{"formula": "tetragonal TiIn", "sg": "P4/mmm, no. 123", "xc": "DFT (PBEsol)", "remark": "doubtful: it includes the strain energy of another functional's geometry", "energy relative to the CuPt-type phase [meV per atom]": -164.9}
{"formula": "L21 Ni2ZnGe", "case": "at 6 GPa", "xc": "RPBE", "N(E) within ~0.2 eV of E_F [states/eV per atom]": 0.533, "mean Fermi velocity ⟨v_F⟩ [10⁵ m/s]": 5.755}
{"formula": "trigonal NaInBr4", "sg": "P3m1, no. 156", "case": "-1.5% uniaxial strain along [11-20]", "xc": "r2SCAN+D4", "total energy per atom referenced to zero strain [meV per atom]": 0.443, "longitudinal stress in uniaxial tension (+) or compression (−) [GPa]": -0.351}
{"formula": "hexagonal BaSrZr2O6", "sg": "P-6m2, no. 187", "xc": "SevenNet-0 (machine-learned potential)", "E_f [eV/atom]": -2.87}
{"formula": "monoclinic ordered Ge0.25Si0.75O2", "sg": "P2/m, no. 10", "case": "+2% biaxial strain in the (001) plane", "xc": "HSE06@PBE", "computed smallest direct gap [eV]": 5.112}
{"formula": "cubic InB3P4", "sg": "P-43m, no. 215", "xc": "WC", "remark": "doubtful", "Vickers hardness (empirical model) [GPa]": 11.63, "polycrystalline P-wave velocity [km/s]": 7.709, "isotropic aggregate V_S [km/s]": 4.476, "Θ_D (elastic) [K]": 604.5}
{"formula": "rhombohedral ordered Mg0.5Cd0.5Te", "sg": "R3m, no. 160", "case": "+0.75% biaxial strain in the (0001) plane", "xc": "DFT (PBEsol)", "ε_⊥ (normal to the (0001) plane) [%]": -0.644}
{"formula": "hexagonal BiI", "sg": "P63/mmc, no. 194", "xc": "r2SCAN+D3(BJ)", "N(E) within ~0.2 eV of E_F [states/eV per atom]": 1.076, "mean Fermi velocity ⟨v_F⟩ [10⁵ m/s]": 4.876, "ΔE relative to C2/m [meV per atom]": 859.0}